Q: What does optB88-vdW give for W2Se3Te (space group P21/m, No. 11) (remark: doubtful: it includes the strain energy of another functional's geometry)?
A: The E − E(Pmn21 ordering) is 2.027 meV per atom.

Q: What does GFN1-xTB (tight binding) give for W2S3Se (space group Pmc21)?
A: The E − E(Pmn21 ordering) is 1.256 meV per atom.